Calculated properties

Task: estimate the DFT (PBEsol) result for the monoclinic Cd4SSeTe2(010) surface (space group Cm, no. 8) (6.6 Å thick film).
Answer: IP 5.47 eV

Q: What does DFT (PBEsol) give for the (11-20) surface of Na2ClBr (space group R-3m) (10.4 Å film)?
A: The IP is 6.04 eV.